Simulation summary

Task: estimate the r²SCAN result for artroeite (PbAlO2H2F3).
Answer: high-frequency dielectric constant ε∞ (r2SCAN) 2.86

Q: What does r²SCAN+rVV10 give for tetragonal La3YSb2 (lanthanum yttrium antimonide) (P-4m2)?
A: The mass density is 6.44 g cm⁻³, the E_compound − E_competing phases is 51 meV atom⁻¹, the atomisation energy per atom is 4.79 eV/atom and the electronic DOS g(EF) is 0.83 per eV per atom.

Q: What does HSE06, with the vacuum from r²SCAN+rVV10 give for a (100)-oriented surface of cubic Tl3PS4 (I-43m)?
A: The E_vac − E_VBM (HSE06) is 6.20 eV and the E_vac − E_CBM (HSE06, most stable face) is 3.76 eV.

Q: What does PBE give for PdAuCd2 (Fm-3m)?
A: The net magnetization is 0.0 Bohr magnetons per atom.